DFT results

Crystal; Symmetry; Case; Functional; Density of states within about 0.4 eV of the Fermi level [states/eV per atom]
trigonal HfSnSe2Te2; P3m1; at 6 gigapascals; mBEEF; 0.265